Compound & Symmetry & Method & Formation energy per atom [eV/atom] & lab value \\
\hline
PbF$_2$ & I4$_1$/amd & r²SCAN & -2.44 & PbF2 (phase not stated): formation enthalpy = -664 kJ/mol (298 K) \\